{"formula": "trigonal Ba3Fe2O9Ru", "sg": "P-3m1", "xc": "DFT-PBEsol", "magnetization M [μB per atom]": 0.65}
{"formula": "tetragonal C4CoHgN4Se4", "sg": "I-4", "case": "+1.6% biaxial strain in the (001) plane", "xc": "hybrid DFT (HSE06)", "magnetization M [μB per atom]": 0.21}
{"formula": "VFeCu4", "sg": "Cmmm", "xc": "DFT (LDA)", "magnetization M [μB per atom]": 0.00}
{"formula": "TaMnNiRh", "sg": "I-4m2", "case": "+1.5% uniaxial strain along [001], other dimensions held", "xc": "DFT-PBEsol", "magnetization M [μB per atom]": 0.00}
{"formula": "tetragonal Co4SbSc5", "sg": "P4/mmm", "case": "spins ferromagnetic", "xc": "PBEsol+SOC", "magnetization M [μB per atom]": 0.04}
{"formula": "tetragonal Ca2LiO6Ru", "sg": "I4/m", "xc": "r²SCAN+SOC", "magnetization M [μB per atom]": 0.10}
{"formula": "monoclinic B8Co3Fe5", "sg": "Cm", "xc": "OFR2", "magnetization M [μB per atom]": 0.38}
{"formula": "Na6CrFeSi2C2O14", "sg": "Pm", "case": "+2.25% shear strain between [010] and [100]", "xc": "r²SCAN+rVV10", "remark": "not the ground state", "magnetization M [μB per atom]": 0.31}
{"formula": "tetragonal Cs2F2I4Re", "sg": "I4/mmm", "xc": "DFT (r2SCAN)", "magnetization M [μB per atom]": 0.33}
{"formula": "tetragonal MgO4V2", "sg": "I41/amd", "case": "at 10 GPa", "xc": "BLYP", "magnetization M [μB per atom]": 0.00}
{"formula": "Zr2VS4Te2", "sg": "Cm", "case": "+4.5% shear strain between [010] and [001]", "xc": "r²SCAN+D3(BJ)", "magnetization M [μB per atom]": 0.15}
{"formula": "triclinic MnC18N5H16O4", "sg": "P-1", "case": "+4.5% uniaxial strain along [001], other dimensions held", "xc": "hybrid DFT (HSE06)", "magnetization M [μB per atom]": 0.09}
{"formula": "Co5Ni2Si2Ge2", "sg": "P3m1", "case": "+2% uniaxial strain along [11-20]", "xc": "DFT-PBEsol", "magnetization M [μB per atom]": 0.06}
{"formula": "Sr2LaFe3O9", "sg": "P-3m1", "xc": "DFT-PBEsol", "magnetization M [μB per atom]": 0.64}
{"formula": "tetragonal Co4Fe3Ge", "sg": "P4/mmm", "xc": "LDA (VWN)", "magnetization M [μB per atom]": 1.73}
{"formula": "orthorhombic FeRuZn6", "sg": "Cmcm", "case": "+2.25% shear strain between [010] and [001]", "xc": "DFT (r2SCAN)", "magnetization M [μB per atom]": 0.00}